An O atom (bonded to 2 In, 1 Ga and 1 Zn; 3.17 Å from the defect) (the higher in coupling of 2 such) at an O vacancy (charge +2; the missing O was bonded to 2 Ga and 1 Zn; nearest metals Zn at 2.3 Å, Ga at 2.5 Å, Ga at 2.7 Å, In at 3.3 Å and Ga at 3.8 Å) in amorphous InGaZnO4 of low density (5.24 g/cm³) was studied in DFT (r2SCAN) (remark: such values missed their lab check; a learned potential made the glass; includes a lasting rearrangement of the glass), where its ¹⁷O C_Q equals 2.19 MHz and its electric-field-gradient (EFG) asymmetry η equals 0.72.